Calculated properties

Compound & Symmetry & Method & Result \\
\hline
Y4C2TeSe & P-6m2 & r²SCAN & ΔH$_f$ -1.24 eV atom⁻¹ \\
Ti$_2$Zn$_3$In$_3$ & Pmmm & r²SCAN & R(450 nm) 41 %; R(550 nm) 50 %; R(633 nm) 52 %; R(650 nm) 52 % \\
YIr2P & I41/amd & r²SCAN & average QTAIM charge of Y 1.83 e; average QTAIM charge of Ir -0.84 e; average QTAIM charge of P -0.15 e \\
NiPdCu$_2$ & P4/mmm & r²SCAN & mean interband ε″ (800–2500 nm) 44 \\